Calculated properties

Compound  System  Theory  Remark  Result
a-InGaO (In:Ga = 1:1)  O atom (bonded to 3 In and 1 Ga; 3.01 Å from the defect) at an O vacancy (charge 0; the missing O was bonded to 1 In and 3 Ga; nearest metals In at 1.5 Å, Ga at 1.6 Å, Ga at 2.7 Å, Ga at 2.7 Å and Ga at 3.1 Å)  r2SCAN  such values missed their lab check; a learned potential made the glass; includes a lasting rearrangement of the glass  ¹⁷O NMR quadrupolar coupling parameter C_Q 4.23 MHz; electric field gradient asymmetry parameter 0.03
amorphous In-Ga-Zn oxide (In:Ga:Zn = 2:1:3)  O atom (bonded to 2 In and 1 Ga at 1.89 to 2.23 Å), defect-free, quenched sample 2  r²SCAN with semicore states  such values missed their lab check; a learned potential made the glass  ¹⁷O NMR quadrupolar coupling parameter C_Q 4.98 MHz
amorphous Ga2O3  O atom (bonded to 3 Ga; 2.87 Å from the defect) at an O vacancy (charge 0; the missing O was bonded to 3 Ga; nearest metals Ga at 1.5 Å, Ga at 1.7 Å, Ga at 2.2 Å, Ga at 3.3 Å and Ga at 3.5 Å)  HSE06 on r²SCAN geometries  such values missed their lab check; a learned potential made the glass  ¹⁷O NMR quadrupolar coupling parameter C_Q 5.18 MHz
a-GaZnO (Ga:Zn = 5:1)  O atom (bonded to 3 Ga at 1.84 to 1.89 Å), defect-free, quenched sample 2  LAK on r²SCAN geometries  such values missed their lab check; a learned potential made the glass  ¹⁷O NMR quadrupolar coupling parameter C_Q 6.01 MHz
reduced-density amorphous InGaZnO4 (ρ = 5.53 g cm⁻³)  O atom (bonded to 2 In and 1 Zn; 3.81 Å from the defect) at an O vacancy (charge 0; the missing O was bonded to 3 In and 1 Ga; nearest metals In at 2.2 Å, Ga at 2.2 Å, In at 2.4 Å, In at 2.8 Å and In at 3.0 Å)  r2SCAN  such values missed their lab check; a learned potential made the glass  ¹⁷O NMR quadrupolar coupling parameter C_Q 4.36 MHz; electric field gradient asymmetry parameter 0.71
a-In–Ga–Zn–O with cation ratio In:Ga:Zn = 2:3:1  O atom (bonded to 1 In and 2 Ga; 2.84 Å from the defect) at an O vacancy (charge 0; the missing O was bonded to 1 In, 1 Ga and 1 Zn; nearest metals Ga at 1.4 Å, Zn at 2.0 Å, In at 2.0 Å, In at 3.3 Å and Zn at 3.4 Å)  HSE06 on r²SCAN geometries  such values missed their lab check; a learned potential made the glass  ¹⁷O NMR quadrupolar coupling parameter C_Q 6.68 MHz
a-In–Ga–Zn–O with cation ratio In:Ga:Zn = 1:2:1  O atom (bonded to 3 Ga; 3.87 Å from the defect) at an O vacancy holding one H (charge -1; as H on metal; the missing O was bonded to 3 Ga; nearest metals In at 1.6 Å, Zn at 1.7 Å, In at 2.6 Å, Ga at 2.7 Å and Zn at 3.9 Å)  HSE06 on r²SCAN geometries  such values missed their lab check; a learned potential made the glass; metals trap two of the electrons, and in HSE06 such forms are almost never as stable as charge +1  ¹⁷O NMR quadrupolar coupling parameter C_Q 6.31 MHz
a-In–Ga–Zn–O with cation ratio In:Ga:Zn = 2:1:1  O atom (bonded to 1 In, 1 Ga and 2 Zn; 3.17 Å from the defect) at an O vacancy holding one H (charge +1; as H on metal; the missing O was bonded to 1 In and 2 Ga; nearest metals In at 1.9 Å, Ga at 2.4 Å, Ga at 2.7 Å, Zn at 3.2 Å and Zn at 3.3 Å)  r2SCAN  such values missed their lab check; a learned potential made the glass  ¹⁷O NMR quadrupolar coupling parameter C_Q 2.91 MHz; electric field gradient asymmetry parameter 0.34
a-In–Ga–Zn–O with cation ratio In:Ga:Zn = 3:1:1  O atom (bonded to 1 In, 1 Ga and 1 Zn; to 1 In, 1 Ga and 2 Zn without the defect; 3.98 Å from the defect) at interstitial H (charge -1; as a hydroxyl; nearest metals Zn at 2.3 Å, Zn at 2.4 Å, Ga at 2.5 Å, Ga at 2.6 Å and In at 2.6 Å)  LAK on r²SCAN geometries  such values missed their lab check; a learned potential made the glass; it may ionize in a larger cell; metals trap two of the electrons, and in HSE06 such forms are almost never as stable as charge +1  ¹⁷O NMR quadrupolar coupling parameter C_Q 3.48 MHz
a-In–Ga–Zn–O with cation ratio In:Ga:Zn = 3:2:1  O atom (bonded to 3 In; 3.10 Å from the defect) at an O vacancy holding two H (charge 0; as two H on metals; the missing O was bonded to 2 In, 1 Ga and 1 Zn; nearest metals Zn at 1.9 Å, Ga at 2.1 Å, In at 2.5 Å, In at 3.1 Å and In at 3.6 Å)  HSE06 on r²SCAN geometries  such values missed their lab check; a learned potential made the glass  ¹⁷O NMR quadrupolar coupling parameter C_Q 5.31 MHz
a-In–Ga–Zn–O with cation ratio In:Ga:Zn = 4:2:3  O atom (bonded to 2 In, 1 Ga and 1 Zn; 2.61 Å from the defect) at an O vacancy holding one H (charge -1; as H on metal; the missing O was bonded to 1 In, 1 Ga and 1 Zn; nearest metals Ga at 1.4 Å, In at 1.8 Å, Zn at 2.2 Å, In at 3.2 Å and Zn at 3.3 Å)  r2SCAN  such values missed their lab check; a learned potential made the glass; it may ionize in a larger cell; metals trap two of the electrons, and in HSE06 such forms are almost never as stable as charge +1  ¹⁷O NMR quadrupolar coupling parameter C_Q 2.26 MHz; electric field gradient asymmetry parameter 0.82
amorphous In-Ga-Zn oxide (In:Ga:Zn = 5:1:3)  O atom (bonded to 2 In and 1 Zn; 2.97 Å from the defect) at interstitial H (charge -1; as a hydroxyl; nearest metals Zn at 2.4 Å, In at 2.6 Å, Zn at 2.6 Å, In at 2.7 Å and Zn at 2.9 Å)  LAK on r²SCAN geometries  such values missed their lab check; a learned potential made the glass; it may ionize in a larger cell; metals trap two of the electrons, and in HSE06 such forms are almost never as stable as charge +1; includes a lasting rearrangement of the glass  ¹⁷O NMR quadrupolar coupling parameter C_Q 4.54 MHz